Simulation summary

ordered SiTe1.5S0.5 (space group Cm) by rVV10 (remark: doubtful: the cell and its end members may not have kept one structure) → enthalpy of mixing ΔH_mix from the Ibam end members SiS2 and SiTe2 25.87 meV atom⁻¹
ordered SiTe0.5S1.5 (space group Cm) by PET-OMat-S+D3(BJ) (machine-learned potential) (remark: doubtful: the cell and its end members may not have kept one structure) → enthalpy of mixing ΔH_mix from the Ibam end members SiS2 and SiTe2 27.93 meV atom⁻¹
SiTeS (space group Ima2) by HSE06+D3 (remark: doubtful: the cell and its end members may not have kept one structure) → enthalpy of mixing ΔH_mix from the Ibam end members SiS2 and SiTe2 29.90 meV atom⁻¹